Formula	Space group	Theory	Remark	D(E) averaged from about 0.2 eV below to about 0.2 eV above E$_{F}$ [states/eV per atom]
C1 N2 Ta3	Amm2	MS2	doubtful: the average over energy may be far from the value at the Fermi level itself, and can even change the other way	0.219